First-principles data

alpha-quartz silica, P(Si), net spin 1 μB at charge 0 and 0 μB at charge -1, in a metastable form at charge -1 by r2SCAN (remark: one charge is never the lowest (negative U); such values missed their lab check) => lattice relaxation energy in charge state 0, starting from the relaxed structure of charge state -1 1.92 eV, mean number of phonons emitted (Huang–Rhys factor) on relaxing in charge state 0 from the charge -1 geometry 38, effective phonon frequency ħΩ for charge state 0 in the 0/-1 configuration coordinate diagram 45 meV, lattice relaxation energy in charge state -1, starting from the relaxed structure of charge state 0 1.96 eV, mean number of phonons emitted (Huang–Rhys factor) on relaxing in charge state -1 from the charge 0 geometry 38, effective phonon frequency ħΩ for charge state -1 in the 0/-1 configuration coordinate diagram 46 meV
a-TiO2 (4.1 OH/nm²), reaction pyridine → C5H5N(H)* (in which the surface's O-H bond parts, with what it took from the surface in brackets), 1.46 nm² cell by rev-vdW-DF2//r2SCAN+rVV10 (remark: not checked against measurements; one patch of a glass that a learned potential made) => ΔE_rxn (separated reactants → adsorbed products) -1.40 eV
Si vacancy on the Nb/Si-terminated (11-20) surface of C40 NbSi2, ideal cut, lowest-energy termination by RPBE + transition-state theory with r2SCAN vibrations (remark: the same calculation in r2SCAN missed its lab check on pure metals' adatoms; its lowest form is Si vacancy plus Si on Nb's site plus Nb on Si's site; a lower path may exist; this ideal face wouldn't be stable in equilibrium) => base-10 logarithm of the defect diffusion coefficient (cm²/s) across [001] at 300 °C -13.5, log10 of the surface mass-transport diffusivity δD (cm³/s) at 100 °C across [001], stoichiometric crystal -43.2, log10 of the surface mass-transport diffusivity δD (cm³/s) at 300 °C across [001], stoichiometric crystal -31.1, log10 of the surface mass-transport diffusivity δD (cm³/s) at 400 °C across [001], stoichiometric crystal -27.8
gas-phase EI fragmentation pathway Al(OH)3 + e⁻ → [Al(OH)2]⁺ + OH + 2e⁻ by ωB97M-V//ωB97X-D3(BJ) (remark: not checked against measurements; a structure keeps a stray imaginary mode) => thermodynamic energy threshold E_thr at 0 K 12.71 eV
GaN(0001) with 0.75 ML OH and 0.25 ML H2O on the top-layer Ga atoms, band of the O-H stretch of hydrogen-bonded OH2 bonded to Ga (the 4th highest in wavenumber of 5 such; 2 modes per cell), 1.0 nm² cell by PBEsol (remark: the slab has an unscreened polarization field) => average length of the stretching bonds 1.053 Å
aqueous cleavage of the Si-O bond of Si(OH)2(O⁻)-OSiH3 (a cluster model of SiO2 in an alkali) by acid hydrolysis with H3O⁺, 3 further explicit waters, etchant at 1 mol/L, associative path by DLPNO-CCSD(T)/CBS//B3LYP-D4 plus ωB97M-V/SMD solvation (remark: this method missed its lab check) => Gibbs free energy of the reactant complex relative to the separated reactants at 25 °C -69.7 kJ mol⁻¹, ΔG of TS1 for Si-O bond formation at 25 °C with respect to the separate reactants -21.0 kJ mol⁻¹, ΔG(INT1, adduct) at 25 °C relative to separated reactants -22.0 kJ mol⁻¹, Gibbs free energy change from the separated reactants to the second intermediate, an adduct, at 25 °C 13.3 kJ mol⁻¹, relative Gibbs energy of the post-reaction complex (25 °C, separated reactants as zero) -50.1 kJ mol⁻¹
bare ruthenium(0001) versus amorphous SiO2, OH coverage 4.1 nm⁻², initial uptake of (1,3-cyclohexadiene)(p-cymene)ruthenium after the inhibitor acetic acid (100 Pa; a full layer wherever it stays), precursor at 10 Pa by transition-state theory on rev-vdW-DF2//r2SCAN+rVV10 (no better than guessing on published processes) (remark: this method missed its lab check on sticking probabilities; first steps on ideal surfaces, not a film's selectivity; one patch of a glass that a learned potential made; the limits are for a further step that takes 1 s or no time; the slab has a lower form; this approach missed its lab check on selectivity; uptake on Ru(0001) is rough; uptake on SiO2 may be too low) => lower bound on log10 of the ratio of uptake rates, Ru(0001) to SiO2, at 150 °C -15.8, upper bound on log10 of the uptake-rate ratio, Ru(0001) to SiO2, at 150 °C -3.9
gas-phase reaction HfCl2(OiPr)2 → HfCl(OiPr)2 + Cl by a collision-limit estimate on PBE0-D3(BJ) (remark: not checked against measurements) => log₁₀ of the upper-bound high-pressure-limit rate coefficient in s⁻¹ at 200 °C -39.5, log₁₀ of the upper-bound high-pressure-limit rate coefficient in s⁻¹ at 300 °C -29.7, log₁₀ of the upper-bound high-pressure-limit rate coefficient in s⁻¹ at 400 °C -22.7
tungsten in No. 229, in tension along [100], other stresses relaxed by r2SCAN (remark: not checked against measurements) => nominal tensile strain at the stress maximum 15 %
IGZO in No. 10, N(O)-N(O) complex, with its cations ordered, in its lowest form at each charge by DD-r2SCAN (remark: the pair may not be bound; not checked against measurements) => (-/2-) level relative to the valence band maximum 3.04 eV, pressure dependence of the (-1/-2) level above EV, d(ET − EV)/dP -8 meV/GPa, pressure coefficient of EC − ε(-1/-2) 31 meV/GPa
the gas-phase dissociative electron attachment e⁻ + TiEtCl2 → TiEtCl⁻ (rearranged) + Cl by r2SCAN-D4//ωB97X-D3(BJ) (remark: not checked against measurements; a ground state's spin is unsure) => thermodynamic energy threshold E_thr at 0 K 4.22 eV
Si(001)-(2×1):H surface with SB steps of the nonrebonded type, bare only at the reaction site, reaction PH3(g) → PH2* + H* (dissociative adsorption) at two neighbouring atoms of a step's edge (bare Si and bare Si), 4.73 nm² cell by RPBE//r2SCAN+rVV10 (remark: not checked against measurements) => adsorption energy before reaction, E(adsorbed) − E(separated) -0.36 eV, ΔE_rxn from the separated reactants to the product -1.85 eV
In-Sb bond-breaking step in wet etching of InSb (modeled by the InCl2(H2O)-SbH2 cluster) by liquid water, 3 further explicit waters, in pure water, hydrolysis by ωB97M-V/SMD//B3LYP-D4 (remark: this method missed its lab check; includes the metal's uptake of water; the metal may hold too few waters) => Gibbs free energy of the reactant complex relative to the separated reactants at 25 °C 3.0 kJ mol⁻¹, free energy of activation for step 1 (hydrogen transfer) relative to the separate reactants at 25 °C 123.1 kJ mol⁻¹, relative Gibbs free energy of the intermediate at 25 °C (bond not yet cleaved, nothing new on the metal centre apart from water, separated reactants = 0) 71.7 kJ mol⁻¹, relative free energy of TS2 at 25 °C (In-Sb cleavage, separated reactants taken as zero) 72.6 kJ mol⁻¹, relative Gibbs energy of the post-reaction complex (25 °C, separated reactants as zero) 66.4 kJ mol⁻¹
monoclinic HfO2 in P21/c, S on O's site, on the O site with 3 Hf neighbours at a mean 2.08 Å, net spin 0 μB at charge +8 and 1 μB at charge +7 by DD-r2SCAN (remark: it has rearranged away from the named sites; the same atoms are lower as another defect; one charge is never the lowest (negative U); an unsure charge correction; the carrier changes its orbital on the way; one vibration describes it poorly; such barriers missed their lab check, and real ones can be far lower) => activation barrier for capture of an electron at charge +8, Marcus model 0.27 eV
the gas-phase dissociative electron attachment e⁻ + Si3Cl8 → Si(SiCl3)Cl2 + SiCl3⁻, parent molecule: octachlorotrisilane by ωB97M-V//ωB97X-D3(BJ) (remark: not checked against measurements) => thermodynamic energy threshold E_thr at 0 K 0.22 eV
N dangling bond (backed by two Si) near the interface of SiO2 on Si3N4 (model 2), 0.9 Å into the amorphous Si3N4 from interface 2 by HSE06 (remark: one site in one model; shallow levels aren't counted) => q(EF = E_VBM), a-Si3N4 0.00 e, q(EF = E_CBM), a-Si3N4 -1 e
a-InGaZnO (In:Ga:Zn = 2:1:3), O atom (bonded to 2 In and 2 Zn; 2.99 Å from the defect) at an O vacancy holding one H (charge +1; as H on metal; the missing O was bonded to 1 In, 1 Ga and 2 Zn; nearest metals Ga at 1.8 Å, Zn at 2.0 Å, Zn at 2.4 Å, In at 2.6 Å and Zn at 3.5 Å) by r2SCAN (remark: such values missed their lab check; a learned potential made the glass) => nuclear quadrupole coupling constant C_Q of ¹⁷O 5.59 MHz, asymmetry parameter η of the electric field gradient tensor 0.08
(Y,Ta)-codoped HfO2 in the non-polar Pbcn phase, with Y on 12.5% and Ta on 12.5% of cation sites, stress-free, one quasi-random Hf24Y4Ta4O64 cell by PBEsol (remark: not checked against measurements) => energy referenced to the polar Pca21 structure 45.0 meV per formula unit
La,Si-codoped t-Hf0.5Zr0.5O2 (P42/nmc) with 12.5% La and 6.25% Si on the cation sublattice and 3.12% of O sites vacant for charge compensation, stress-free, one quasi-random Hf13Zr13La4Si2O62 cell by r2SCAN+rVV10 (remark: this method missed its lab check; the tetragonal cell is distorted, and is tetragonal only on average) => mean static dielectric constant at fixed strain 26.4, smallest principal component of the clamped static dielectric tensor 24.3, middle principal static relative permittivity at fixed strain 26.3, largest principal static εr at constant strain 28.6
free-standing Hf0.5Zr0.5O2 slab (parent phase: tetragonal P42/nmc, orientation: (100), cation layers: 8), indexed on a 3.6 × 3.6 × 5.2 Å cell, Hf and Zr in alternate planes, 2×1 cell, bare by LDA on r2SCAN+rVV10 geometries (remark: not checked against measurements; it may have no barrier to the lower form; only metastable) => surface energy σ (mean of both faces) 1.91 J m-2, ΔE vs. bulk monoclinic (P21/c) 637.1 meV per cation, size of the vacuum-level shift from one face to the other 1.41 eV
tungsten carbide in No. 187, H randomly substituted for C, 11.8 per 100 lattice sites, or 24% of the C sites by LDA on PBEsol geometries (remark: not fully relaxed) => electronic density of states at the Fermi energy, N(EF) 0.35 states/(eV atom)
gaseous As(vinyl)⁻, anion of: vinylarsenic by ωB97M-V//ωB97X-D3(BJ) => lowest-energy spin multiplicity 2
wurtzite-structure Al0.75Sc0.25N with 6.25% cation-site occupancy by zirconium and 2.08% charge-compensating metal-site vacancies, (0001) film at +3% biaxial strain, one quasi-random Al32Sc12Zr3N48 cell by r2SCAN (remark: not checked against measurements; linear only in small fields) => clamped static relative permittivity perpendicular to the c axis 10.22, static dielectric constant along c at fixed strain 18.18
reaction SiBr* → Br* + Si* on Si-terminated TiSi(210) (axes b < c < a) by RPBE//rev-vdW-DF2 (remark: not checked against measurements) => surface reaction energy ΔE, each adsorbate in its own cell -0.30 eV
subsurface interstitial P under the Al-terminated γ-TiAl(110) surface, indices of the four-atom cell, 1.5 P atoms/nm², most stable site up to 2.15 Å deep by rev-vdW-DF2 => vibrational wavenumber of P in the frozen host (lowest of its three modes) 371 1/cm, intermediate frequency among the three frozen-host vibrational modes of the phosphorus atom 384 1/cm, frozen-host frequency of the hardest of the three vibrational modes of the phosphorus atom 440 1/cm
cubic Laves phase Al2Y by r2SCAN + Boltzmann transport (remark: this method missed its lab check) => EMFP at 295 K (ρλ product / phonon-limited resistivity) 6.20 nm, current-weighted electron mean free path at 295 K 7.68 nm
CaF2-type cobalt disilicide, diffusion of the Ru(Co)-V(Co) complex, path: the lowest for long-range travel by PBEsol (remark: a rival form or path lies close; not checked against measurements) => migration volume (positive if pressure raises the barrier) 5.1 Å^3, rate of change of the diffusion barrier with equibiaxial tensile strain in the (001) plane, lowest value over orientations -237 meV/%, dE_m/dε for in-plane biaxial strain, (001) plane (ε > 0 in tension, max. over orientations) 91 meV/%, lower limit over orientations of the slope of hopping barrier versus tensile strain, uniaxial loading along [100] -102 meV/%, largest (most positive) strain coefficient of the migration energy among orientations, under uniaxial tension along [100] 102 meV/%
elementary step *SiH3OC(CH3)(CHC(CH3)(O)) → *acac + *SiH3 over NiSi2(111) (Si-terminated), acac: acetylacetonate by RPBE//rev-vdW-DF2 => ETS relative to the gas-phase reactant 0.42 eV
uncovered (0001) face of cobalt, C atom (bonded to 3 H and C; one of 2 alike) of intact adsorbed iPrOH, coverage 1.19 per nm² by r2SCAN+rVV10 => length of the shortest carbon–hydrogen bond 1.09 Å, max. C-H bond distance 1.10 Å, C-C bond distance 1.51 Å, height h above the top non-H atom of the adsorbate-free slab 3.5 Å
molybdenite (molybdenum disulphide) in No. 194, Br(S), with the pure elements as reservoirs by r2SCAN+rVV10 with HSE06 band edges (remark: not checked against measurements) => ΔHf (EF = E_VBM + Eg/2) 1.50 eV, equilibrium charge state for a mid-gap Fermi level 1 e
amorphous Ga2O3, H atom (neighbours Ga at 1.54 Å (which has 3 O), Ga at 1.93 Å (4 O); nearest O at 2.38 and 2.50 Å) at an O vacancy holding one H (charge 0; as H on metal; the missing O was bonded to 3 Ga; nearest metals Ga at 1.4 Å, Ga at 1.8 Å, Ga at 2.6 Å, Ga at 3.4 Å and Ga at 3.5 Å) by HSE06 on r2SCAN geometries (remark: not checked against measurements; a learned potential made the glass; this form is never the stable one in HSE06) => ¹H a_iso 2.6 MHz, smallest-magnitude principal value of the ¹H hyperfine tensor 0.9 MHz, principal ¹H hyperfine coupling constant of intermediate magnitude 1.3 MHz, A_max(¹H) (hyperfine principal value of largest magnitude) 5.6 MHz
hydrogen-free silicon oxycarbide glass with 9 atomic percent carbon (simulated as Si42C10O64), reaction Si-O + HCl → Si-Cl + H-O of one molecule with one Si-O bond, at one 1.67 Å bond picked as typical, with the attacked Si bonded to 3 O and 1 C, and the leaving O to 2 Si at an angle of 131° to the bond by r2SCAN+rVV10 (remark: not checked against measurements; the glass is a bond-switching model) => energy of the pre-reaction complex relative to the gas-phase molecule and the bare glass -0.55 eV